Simulation summary

vacancy-compensated Tm-doped ZrO$_2$ in the antipolar Pbca structure, 18.8% Tm on cation sites, 4.69% V_O on O sites (fully relaxed Zr$_{26}$Tm$_6$O$_{61}$ supercell, one special quasi-random structure) was studied in DFT (r2SCAN) (remark: not checked against measurements; a more distorted form of the stress-free antipolar phase is lower), where its min(a$_{pc}$, b$_{pc}$, c$_{pc}$) equals 5.137 Å, its intermediate edge length of the pseudocubic cell equals 5.144 Å and its longest pseudocubic lattice constant equals 5.249 Å.

Within rev-vdW-DF2, Co(Me-amd)2 adsorbed on Si-terminated CoSi2(111) precovered with 6.1 Co per nm² (1.49 nm² cell, Me-amd: N,N'-dimethylacetamidinate) is found to have a sum of net atomic Bader charges over the adsorbate of -0.33 e, a work function change upon adsorption, ΔΦ of -1.30 eV and a highest unscaled harmonic adsorbate frequency ω$_{max}$ of 3041 1/cm.

Within harmonic transition-state theory on r²SCAN+rVV10//rev-vdW-DF2, the dissociation of adsorbed Al(N(CH$_3$)$_2$)(acac) into adsorbed Al(N(CH$_3$)$_2$) and adsorbed acac on the Al/Ru-terminated RuAl(110) surface (acac: acetylacetonate) (remark: the same calculation in rev-vdW-DF2 missed its lab check on barriers; DFT didn't follow the whole path; the slab's lower magnetic state isn't used) is found to have a log10(k$_1$/s⁻¹), forward step, T = 200 °C of 1.2, a log10(k$_1$/s⁻¹), forward step, T = 300 °C of 3.2, a log10(k$_1$/s⁻¹), forward step, T = 400 °C of 4.6 and a log10(k$_{rev}$/s⁻¹) at 300 °C, per site at unit coverages of 8.9.

amorphous indium zinc oxide (1:3 In:Zn) with one O replaced by F (averaged across sites) was studied in hybrid DFT (HSE06) (remark: a learned potential made the glass; not checked against measurements; the sites that gave a value needn't be typical; some of the neutral vacancies are shallow in r2SCAN, and may ionise in a larger cell), where its Fermi level, counted upwards from the conduction band minimum, at which the ion takes two electrons and parts into a neutral O vacancy and a distant ion (charge +1) equals 0.86 eV.

gaseous Nb(CF3)Cl4 (name: tetrachloro(trifluoromethyl)niobium) was studied in ωB97X-D3(BJ), where its Nb–C distance equals 2.246 Å, its shortest center-to-ligand Nb-Cl distance equals 2.240 Å, its center-to-ligand d$_{max}$(Nb–Cl) equals 2.277 Å, its θ$_{min}$(C–Nb–Cl) equals 81 deg, its largest ∠C–Nb–Cl equals 124 deg and its smallest Cl–Nb–Cl bond angle equals 95 deg.

An In atom (bonded to 4 O; 3.42 Å from the defect) at interstitial H (charge -1; as H on metal; nearest metals Zn at 1.7 Å, Zn at 1.8 Å, In at 3.0 Å, Ga at 3.0 Å and In at 3.2 Å) in amorphous indium gallium zinc oxide with an atomic ratio of In:Ga:Zn = 2:1:2 was studied in LAK on r²SCAN geometries (remark: such values missed their lab check, which had only other elements; a learned potential made the glass; usually not the lowest form at this charge), where its indium-115 quadrupolar coupling C_Q equals -292 MHz.

A Hf atom (bonded to 4 N, and to As of the surface) of intact adsorbed Hf(NMe2)4 on pristine GaAs(110) (surface coverage 0.74 nm⁻²) was studied in r²SCAN on r²SCAN+rVV10 geometries, where its Bader atomic charge q(Hf) in the electronic ground state equals 2.30 e, its final-state partial charge on Hf from Bader analysis, including the charge of the core hole equals 2.22 e and its increase in the adsorbate's Bader electron population with the core hole (an overestimate of the charge transfer) equals 0.38.

missing O atom near the interface of amorphous ZrO$_2$ with amorphous SiO$_2$ (a-ZrO$_2$ side, 4.7 Å from interface 2, site with 2 Zr nearest neighbors) was studied in hybrid DFT (HSE06) (remark: one site in one model; a metastable level; the glass itself may hold the carrier; includes a wider rearrangement of the stack; not converged with the cell's size; an unsure charge correction; a lower structure may be missing; this method missed its lab check; includes rebonding), where its vertical trap level E$_T$ − E$_V$(a-ZrO$_2$) for charge +1 → +2 equals 2.90 eV, its reorganization energy in the final charge state, q = +1 → +2 equals 1.65 eV and its mass-weighted distortion ΔQ (+2/+1) equals 21.1 amu^½ Å.

gas-phase PF$_3$ elimination from Fe(CO)$_4$(PF$_3$)⁻ yielding Fe(CO)$_4$⁻ was studied in ωB97M-V//ωB97X-D3(BJ) (remark: not checked against measurements; the double hybrid and the other functionals disagree; the ion is at best metastable), where its energy change on dissociation at 0 K equals 0.24 eV.

Within DFT (r2SCAN), a Zn atom (bonded to 4 O; 2.22 Å from the defect) at interstitial H (charge -1; as a hydroxyl; nearest metals Zn at 2.2 Å, Zn at 2.5 Å, Ga at 2.7 Å, Ga at 2.8 Å and Ga at 3.0 Å) in amorphous Ga-Zn oxide (Ga:Zn = 1:1) (remark: not checked against measurements; a learned potential made the glass; metals trap two of the electrons; without the cell's charged background, about 0.2 eV higher per unit of positive charge; with the core hole its sign may differ) is found to have an initial-state contribution to the Zn 1s binding energy shift from the average over Zn atoms in the defect-free film of 0.01 eV and an initial-state chemical shift of the Zn 1s XPS binding energy from the same atom's defect-free value of -0.24 eV.

An O atom (of a hydroxyl; neighbours Ga at 1.97 Å (which has 5 O), In at 2.15 Å (6 O), Zn at 2.21 Å (5 O); H at 0.997 Å; 1.0 Å from the defect) at interstitial H (charge +1; as a hydroxyl; nearest metals Zn at 2.5 Å, Ga at 2.6 Å, In at 2.6 Å, Ga at 2.8 Å and Ga at 2.8 Å) in amorphous In-Ga-Zn oxide (In:Ga:Zn = 1:4:1) was studied in HSE06 on r²SCAN geometries (remark: such values missed their lab check; a learned potential made the glass; includes a lasting rearrangement of the glass), where its ¹⁷O NMR quadrupolar coupling parameter C_Q equals -4.92 MHz and its asymmetry parameter η of the electric field gradient tensor equals 0.86.

Within HISS, a substitutional zinc impurity at the gallium site paired with a substitutional indium impurity at the gallium site in wurtzite GaN [P6$_3$mc, No. 186] (spin-polarized, total moment 1 μB at charge state 0 and 0 μB at charge state -1) (remark: such values missed their lab check) is found to have a vertical emission energy for radiative capture of an electron by the defect in charge state 0 of 2.46 eV, a vertical photoionisation energy for electron release from charge state -1 of 3.92 eV, a vertical emission energy for radiative capture of a hole by the defect in charge state -1 of 0.14 eV and an E$_{abs}$ for hole photoemission to the valence band from q = 0 (vertical) of 1.60 eV.